Calculated properties

Q: What does PBEsol on r2SCAN geometries give for Mo at the Ti position (Mo_{Ti}) in B2Ti [P6/mmm] (rich limits set by the pure elements or spontaneous vacancies, ignoring other compounds) (remark: not checked against measurements; may not be converged with the cell's size)?
A: The dissolution energy of Mo from bulk Mo (Ti-rich) is 1.81 eV and the dissolution energy of Mo from bulk Mo (B-rich) is -1.58 eV.

Q: What does RPBE on rescaled r2SCAN geometries give for a N interstitial (N_{i}) in Pt [Fm-3m] (most stable site, N next to 4 Pt, N taken from NH3 with release of H2) (remark: the same calculation in r2SCAN missed its lab check on heats of solution; run without spin, though r2SCAN would give the crystal moments)?
A: The E_sol (no ZPE) is 3.10 eV and the ZPE-corrected solution energy (ZPE from r2SCAN) is 2.72 eV.

Task: estimate the r2SCAN+rVV10 on r2SCAN geometries result for an extra Ru atom in amorphous Ga2O3 (charge -1, Fermi level at mid-gap, mean over cells' lowest sites) (remark: not checked against measurements; a learned potential made the glass; charge or spin leaves the guest in some cells).
Answer: E_sol (ref. bulk Ru) 3.97 eV and solution energy relative to a free Ru atom -2.70 eV

Q: What does rev-vdW-DF2 on r2SCAN+rVV10 geometries give for one He atom in amorphous SiO2 (at one cell's lowest site, centred 3.05 Å from the nearest atom of the undisturbed glass, closest contact He to O 3.05 Å) (remark: not checked against measurements; a learned potential made the glass)?
A: The E(host + dissolved gas) − E(host) − E(free gas) is -0.05 eV.

Task: estimate the PBEsol on r2SCAN geometries result for W at the Co position (W_{Co}) in CoSi2 [Fm-3m] (rich limits set by the pure elements or spontaneous vacancies, ignoring other compounds) (remark: not checked against measurements).
Answer: dissolution energy of W from bulk W (Co-rich) 3.48 eV and dissolution energy of W from bulk W (Si-rich) 1.75 eV

Q: What does optB86b-vdW on r2SCAN geometries give for Si at the N position (Si_{N}) in MoN [Pnma] (remark: not checked against measurements; the perfect host can distort, which makes this less sure)?
A: The Si impurity formation energy, referenced to bulk Si and N2 is 4.23 eV.

Q: What does PBEsol on r2SCAN geometries give for Cu at the C position (Cu_{C}) in CHf [Fm-3m] (remark: not checked against measurements)?
A: The Cu impurity formation energy, referenced to bulk Cu and diamond is 3.33 eV.

Task: estimate the DD-PBE0 on r2SCAN geometries result for Mo interstitial in a-HfAl2O5 (charge +2, Fermi level at mid-gap, mean over cells' lowest sites) (remark: not checked against measurements; a learned potential made the glass; the glass settled further in some cells).
Answer: solution energy relative to a free Mo atom -3.67 eV

Task: estimate the PBEsol on r2SCAN geometries result for Al interstitial in a-Ni60Nb40 (relaxed from the largest voids, mean over sites) (remark: not checked against measurements; a learned potential made the glass).
Answer: E_sol (ref. bulk Al) -0.29 eV and E_sol at the saddle point of the easiest hop, referenced to bulk Al 1.31 eV

Task: estimate the RPBE on r2SCAN geometries result for Zn interstitial in a-Ta50Si20N30 (relaxed from the largest voids, mean over sites) (remark: not checked against measurements; a learned potential made the glass).
Answer: E_sol (ref. bulk Zn) 0.86 eV

Task: estimate the PBEsol on r2SCAN geometries result for Ni at the Ti position (Ni_{Ti}) in Si2Ti [Fddd] (remark: not checked against measurements).
Answer: heat of solution of nickel (references: bulk Ni and bulk Ti) 2.08 eV

Q: What does PBEsol on r2SCAN geometries give for Sb interstitial in a-Al2O3 (charge +3, Fermi level at mid-gap, mean over cells' lowest sites) (remark: not checked against measurements; a learned potential made the glass)?
A: The E_sol (ref. bulk Sb) is 3.12 eV and the solution energy relative to a free Sb atom is 0.02 eV.